{"formula": "ScNbGe", "case": "(001) film, about 7 Å thick (on the ordered crystal's own axes)", "xc": "HSE06", "density of states within about 0.2 eV of the Fermi level [states/eV per atom]": 0.562}
{"formula": "Sc3Zn2Ga", "sg": "P4/mmm", "xc": "r2SCAN", "density of states within about 0.2 eV of the Fermi level [states/eV per atom]": 0.701}
{"formula": "InGeGaTe3", "sg": "P3m1", "xc": "MS1", "density of states within about 0.2 eV of the Fermi level [states/eV per atom]": 0.408}
{"formula": "InNi2Y (11-20) surface", "sg": "R-3m, rhombohedral", "case": "8.8 Å thick film", "xc": "r2SCAN", "density of states within about 0.2 eV of the Fermi level [states/eV per atom]": 0.789}
{"formula": "Al3CoRu2 (101) surface", "sg": "P4/mmm, tetragonal", "case": "13.9 Å thick film", "xc": "HISS", "remark": "doubtful: the cells may be in different spin or electronic states, so their differences needn't come from the stated change", "density of states within about 0.2 eV of the Fermi level [states/eV per atom]": 0.333}
{"formula": "MgAu2Bi", "sg": "P4/mmm", "case": "(110) surface, 4.8 Å film", "xc": "r2SCAN", "density of states within about 0.2 eV of the Fermi level [states/eV per atom]": 0.459}
{"formula": "AuPtMg2Ba (100) surface", "sg": "I4mm, tetragonal", "case": "8.7 Å thick film", "xc": "HSEsol", "density of states within about 0.2 eV of the Fermi level [states/eV per atom]": 0.347}
{"formula": "Cu4Si", "sg": "I4/m", "xc": "rev-vdW-DF2", "density of states within about 0.2 eV of the Fermi level [states/eV per atom]": 0.265}